Calculated properties

| formula | symmetry | system | functional | remark | result |
|---|---|---|---|---|---|
| α-quartz SiO2(10-10) with 7.6 vicinal silanols per nm² | - | surface O atom (bonded to H and Si; accepting an H bond from O, donating an H bond to O; level with the surface's top heavy atom; one of 5 alike) | r2SCAN+rVV10 | - | bond length O-H 0.98 Å; bond length O-Si 1.61 Å; hydrogen-bond length from H to its acceptor (accepted from O) 2.21 Å; hydrogen-bond length from H to its acceptor (donated to O) 1.74 Å |
| gas-phase reaction BH2(NHMe) → BH3 + HN=CH2 | - | - | ωB97M(2)//PBE0-D3(BJ) | not checked against measurements; the saddle lies below the separated products | activation enthalpy at 298 K (one step) 240.1 kJ/mol |
| the reaction CCHCCHO* + O* → CCHCCO* + OH* on Ru(10-15) | - | - | optB88-vdW//rev-vdW-DF2 | not checked against measurements | reaction energy (each species adsorbed separately) 0.54 eV |
| amorphous In-Zn mixed oxide with a molar In-to-Zn ratio of 1:1 | - | O atom (bonded to 2 In and 2 Zn at 2.00 to 2.33 Å), quenched sample no. 1, free of defects | LAK on r2SCAN geometries | such values missed their lab check; a learned potential made the glass | quadrupole coupling C_Q of ¹⁷O 1.70 MHz |
| Si(100)-(2×1), with one NH2 and one H on each dimer, and every NH2 on the same side of the row | - | loss peak (mostly the symmetric N-H stretch of NH2 bonded to Si) in the infrared difference spectrum (after less before, reacting groups only, field normal to the surface, 20 cm-1 line width) of the step N-H* + MoO2Cl2 → N-MoO2Cl* + HCl, 1.2 nm² cell | r2SCAN+rVV10 | not checked against measurements; this method's intensities are noisy on Si and Ge, and weak ones by twofold or more; the product may have lower forms | infrared intensity lost (per cell, as that of one line of the same height) 10 km/mol |
| amorphous InGaZnO4 | - | In atom (neighbours O at 2.04, 2.04, 2.12 and 2.13 Å; nearest metal Zn at 3.08 Å; 2.44 Å from the defect) at an O vacancy (charge +1; the missing O was bonded to 2 In, 1 Ga and 1 Zn; nearest metals Zn at 2.2 Å, In at 2.2 Å, In at 2.4 Å, Ga at 2.8 Å and Zn at 3.2 Å) | r2SCAN meta-GGA | a learned potential made the glass; it may ionize in a larger cell; this form is never the stable one in HSE06 | net s spin on the atom (in its PAW sphere) 0.012 electrons; net p spin on the atom (in its PAW sphere) 0.006 electrons; net d spin on the atom (in its PAW sphere) 0.004 electrons |
| wurtzite-structure AlN containing 16.7 at.% magnesium and 16.7 at.% zirconium relative to total cations | - | (0001) film, in-plane biaxial strain +3%, a single quasi-random Al32Mg8Zr8N48 configuration | r2SCAN+rVV10 | - | mean Bader charge of Al 2.49 e; mean Bader charge of Mg 1.70 e; mean Bader charge of Zr 2.31 e; mean Bader charge of N -2.33 e |
| hydroxylated monoclinic ZrO2(001) surface (7.5 bridging OH/nm²) | - | surface O atom (bonded to 2 Zr, and to Hf of the adsorbate; 0.7 Å below the adsorbate-free surface's top heavy atom) beside the adsorbed product of the step O-H* + HfCl4 → O-HfCl3* + HCl, 0.93 nm⁻² coverage | PBEsol ΔSCF on r2SCAN+rVV10 geometries | its lab check passed, but had no case like this; the product may have lower forms | core-level O 1s binding energy (from the vacuum level of the adsorbate-free surface, calibrated to one measured line) 534.91 eV; core-level O 1s binding-energy shift (relative to the substrate's own line) -0.22 eV |
| a 6-atom Cu cluster on TiN(111), with a full layer of O in the places of the next N, and H on one O in three | - | lowest form found, unreacted with the surface | GGA-PBEsol | the same calculation in r2SCAN+rVV10 missed its lab check; rests on an intact structure that is metastable against reacting with the surface; an idealized termination | energy per atom relative to the bulk metal 1.46 eV; binding energy per atom against free atoms (positive if bound) 2.62 eV; energy to split into adsorbed clusters of 4 and 2 atoms 2.56 eV; energy to split into adsorbed clusters of 3 and 3 atoms 2.04 eV |
| calcium palladium germanide (Ca2Pd3Ge) | R-3m | r2SCAN-relaxed structure | HSE06 hybrid DFT | - | mean Fermi velocity 8.57 ×10⁵ m/s |
| gaseous NbO2(OH) | - | name: hydroxodioxoniobium | PBE0-D3(BJ)//ωB97X-D3(BJ) | not checked against measurements | vertical ionization energy 10.42 eV; adiabatic ionization energy 9.99 eV; vertical electron affinity 1.84 eV; adiabatic electron affinity 1.99 eV; anion vertical detachment energy 2.14 eV |
| clean Mo(110) surface | - | HfCl4 adsorbed on a full inhibitor layer of butylphosphonic acid (bound by BuPO3H2 → PC4H10O3* + ½ H2; 5.9 per nm²), 1.54 nm² of surface per supercell | transition-state theory on optB88-vdW//r2SCAN+rVV10 | not checked against measurements; with estimated vibrations | log10 of the rate constant of molecular desorption in s⁻¹ (150 °C) 12.1; log10 of the rate constant of molecular desorption in s⁻¹ (250 °C) 13.0 |
| gas-phase DEA reaction ReOF2 + e⁻ → ReOF⁻ + F | - | - | r2SCAN-D4//ωB97X-D3(BJ) | not checked against measurements | thermochemical threshold energy at 0 K 3.53 eV |
| Au | - | gold-vacancy-assisted migration of gold-site tungsten, path: the lowest for long-range travel | RPBE | - | migration barrier 1.49 eV |
| perovskite SrHfO3 with 2 interstitial H and 1 Sr vacancy in 8 formula units | - | lowest arrangement found, stress-free, space group Pm, pseudocubic axes a ≤ b ≤ c | r2SCAN+rVV10 | this method missed its lab check | soft-mode frequency along a 85 cm-1; soft-mode frequency along b 182 cm-1; soft-mode frequency along c 221 cm-1; soft-mode share of the ionic permittivity along a 0.12; soft-mode share of the ionic permittivity along b 0.16; soft-mode share of the ionic permittivity along c 0.15 |
| gas-phase dissociative ionization e⁻ + PMe3 → PMe2 + CH3⁺ + 2 e⁻ | - | - | r2SCAN-D4//ωB97X-D3(BJ) | not checked against measurements | thermochemical threshold energy at 0 K 12.97 eV |
| CH2CHCCH adsorbed on the Mo/N-terminated (001) surface of β-Mo2N | - | - | optB88-vdW//rev-vdW-DF2 | the same calculation in rev-vdW-DF2 missed its lab check; the program warned about an electronic state | adsorption energy (negative if bound) -3.50 eV; formation energy (against CH4(g) and H2(g)) 3.30 eV |
| single Ru atom adsorbed on a pseudomorphic Rh bilayer on Ir(111) | - | - | GGA-PBEsol | not checked against measurements; functionals disagree on its spin; the added element's arrangement is assumed | hopping diffusion barrier in the easiest direction 0.391 eV |
| interstitial hydrogen in amorphous indium zinc oxide (In:Zn = 1:2) | - | mean over 4 sites with 2 In around the hydroxyl's O | HSE06 hybrid DFT | a learned potential made the glass; not checked against measurements | lowest single-hop barrier (charge +1, the proton moves to another O) 1.03 eV |
| reaction Al(Me-amd)(CH3)* → Al(Me-amd)* + CH3* on Al-terminated θ-CuAl2(001) | - | Me-amd: N,N'-dimethylacetamidinate | RPBE//rev-vdW-DF2 | the barrier may be too low, as DFT didn't follow the whole path | activation barrier from the adsorbed reactant 0.77 eV |
| an isolated pair of neutral Cl and Zr atoms | - | lowest electronic state found, classical scattering by the repulsive part of the potential, Zr striking Cl at rest, by laboratory energy | scalar-relativistic r2SCAN | not checked against measurements | nuclear stopping cross section (at 357 eV) 586 eV Å²; nuclear stopping cross section (at 1072 eV) 1060 eV Å²; nuclear stopping cross section (at 3573 eV) 1720 eV Å²; nuclear stopping cross section (at 10720 eV) 2480 eV Å² |
| amorphous indium gallium zinc oxide with an atomic ratio of In:Ga:Zn = 3:1:1 | - | In atom (bonded to 6 O; 3.67 Å from the defect) at an O vacancy holding one H (charge -1; as H on metal; the missing O was bonded to 3 In and 1 Ga; nearest metals Ga at 1.7 Å, In at 2.4 Å, In at 2.6 Å, In at 2.9 Å and In at 3.4 Å) | HSE06 on r2SCAN geometries | such values missed their lab check, which had only other elements; a learned potential made the glass; it may ionize in a larger cell; metals trap two of the electrons, and in HSE06 such forms are almost never as stable as charge +1; includes a lasting rearrangement of the glass | quadrupole coupling C_Q of ¹¹⁵In 163 MHz |
| amorphous In-Ga mixed oxide with a molar In-to-Ga ratio of 1:1 | - | In atom (bonded to 5 O; 3.89 Å from the defect) at an O vacancy holding one H (charge +1; as H on metal; the missing O was bonded to 2 In and 1 Ga; nearest metals In at 1.8 Å, In at 2.0 Å, Ga at 2.8 Å, In at 3.6 Å and Ga at 3.7 Å) | r2SCAN meta-GGA | not checked against measurements; a learned potential made the glass; includes a lasting rearrangement of the glass; without the cell's charged background, about 0.2 eV higher per unit of positive charge; with the core hole its sign may differ | initial-state In 1s binding-energy shift (relative to its element's mean in the defect-free film) 0.09 eV; initial-state In 1s binding-energy shift (relative to the same atom without the defect) 0.00 eV |
| Cu2O(100) surface bearing 5.6 bridging OH groups per nm², representing the native oxide of copper | - | reaction Ta(NMe2)5 → Ta(NMe2)4* + NMe2* (with further changes of bonds; Ta(NMe2)5 = pentakis(dimethylamido)tantalum), 1.43 nm² periodic slab, gas held at 10 Pa | transition-state theory on r2SCAN+rVV10 | this method missed its lab check on sticking probabilities; the saddle may be that of another motion; with estimated vibrations | log10 of the prefactor of the reaction from the adsorbed state in s⁻¹ (250 °C) 11.1; log10 of the rate constant of the reaction from the adsorbed state in s⁻¹ (250 °C) 5.3 |